compound; space group; case; method; remark; dρ_0/dc (c → 0) [μΩ cm per at.%]
Al2Y; Fd-3m; off-center Cl on Al's site; r2SCAN + defect scattering theory; not checked against measurements; 39.6